ordered Ta<sub>0.4</sub>Nb<sub>0.6</sub>C (space group C2/m, no. 12); r2SCAN meta-GGA; cell volume per atom: 11.2 Å³ per atom
ordered Ga<sub>0.5</sub>Al<sub>1.5</sub>O<sub>3</sub> (space group R-3, no. 148), -3% uniaxial strain parallel to [0001]; DFT (PBEsol); cell volume per atom: 9.2 Å³ per atom
sodium manganese tin fluoride NaMnSn2F11 (space group C2/m, No. 12); PBE+U; cell volume per atom: 14.9 Å³ per atom
MgSiNSb (space group P3m1, no. 156), -2% uniaxial strain parallel to [0001]; revPBE; cell volume per atom: 20.6 Å³ per atom
HfSnO<sub>4</sub> (space group P2/c, no. 13), -1.2% isotropic strain within the (010) plane; SevenNet-l3i5 (machine-learned potential); cell volume per atom: 14.1 Å³ per atom
TaWSSe<sub>3</sub> (space group P3m1, no. 156), +0.75% isotropic strain within the (0001) plane; PBE+D3(BJ); cell volume per atom: 20.2 Å³ per atom
LuNbO<sub>4</sub> (lutetium niobate) (space group P-4m2, no. 115); PET-OMat-S (machine-learned potential); cell volume per atom: 11.4 Å³ per atom
SnSiO4 (space group Pc), +2% uniaxial strain along [010]; DFT (PBEsol); cell volume per atom: 17.5 Å³ per atom